compound; space group; method; wavelength of the dip in R(λ) [nm]; reflectivity at the dip wavelength [%]
PdIn; C2/m; r2SCAN meta-GGA; 520; 49
Ca2Cu2In; Cmmm; r2SCAN meta-GGA; 410; 42
Y6Rh5Au; Cmmm; r2SCAN meta-GGA; 460; 35
Zr6BP2; P-62m; r2SCAN meta-GGA; 400; 39
Y4BiSb2As; P2/m; r2SCAN+rVV10; 480; 36
BaSr2Zn3; P4/mmm; r2SCAN meta-GGA; 530; 60
Cu3Ir4O12; Im-3; r2SCAN+U; 680; 15
Mg3Ag7Zn2; I4/mmm; r2SCAN meta-GGA; 550; 67
SrIrPd2Al4; R-3m; r2SCAN meta-GGA; 420; 32
Cs2OsP2; Ibam; r2SCAN+rVV10; 700; 19
V3Mn; R-3m; r2SCAN meta-GGA; 410; 57
Y5ZrRh6; Immm; r2SCAN meta-GGA; 450; 33
Sc6Cu5In; Cmmm; r2SCAN meta-GGA; 500; 35
Y3RhZn; Fmmm; r2SCAN meta-GGA; 420; 43
Dy7Ir2Te2; Imm2; r2SCAN meta-GGA; 480; 35
Sc2ON; C2/c; r2SCAN meta-GGA; 430; 2